crystal & case & functional & remark & d_C-H [Å] & d_C-O [Å] & r(C-C) [Å] & perpendicular height above the outermost heavy atom of the adsorbate-free substrate [Å] \\
\hline
amorphous SiO2 with 4.1 Si-CH3 per nm² & C atom (in a molecule with no bond to the surface; bonded to H, O and C) of intact adsorbed benzaldehyde, coverage 0.69 per nm² & r2SCAN+rVV10 & one small patch, and a learned potential made the glass; at best metastable, as a reacted form is lower & 1.11 & 1.21 & 1.47 & -2.3 \\